ordered PtSe0.5S0.5 (P-4m2, tetragonal) | G0W0 from r²SCAN (with r²SCAN's spin-orbit coupling added) | computed lowest direct energy gap at the G0W0 level including spin–orbit interaction: 1.10 eV | smallest vertical gap minus band gap by single-shot GW including spin-orbit effects: 0.00 eV